Calculated properties

Task: estimate the r2SCAN result for Ra2AuO3 (space group Immm, No. 71).
Answer: cell volume per atom 19.9 A^3/atom

Task: estimate the r2SCAN result for the (010) surface of ScPd6Ga2 (space group C2/m) (9.0 Å film) (remark: doubtful: the cells may differ in a second way, such as a distortion that only some of them made, so their differences needn't come from the stated change).
Answer: surface energy σ 1.20 J m⁻²